{"formula": "Ni3Au", "sg": "P63/mmc", "case": "on the lattice of Ni3In", "xc": "MACE-MPA-0 (machine-learned potential)", "elastic constant C44 [GPa]": 50.26, "νH": 0.346, "longitudinal acoustic velocity (polycrystalline average) [km/s]": 4.093, "shear sound speed (polycrystalline) [km/s]": 1.988, "ΘD (elastic) [K]": 282.5}